DFT results

We ran r²SCAN on PaCr2Li3Se6 (C2/m) and found that its Cr magnetic moment is 3.47 μB and its Pa magnetic moment is 0.68 μB.

When RuZrSrO6 (P-31c) is calculated with r²SCAN, the density of states at the Fermi energy is 0.58 per eV per atom.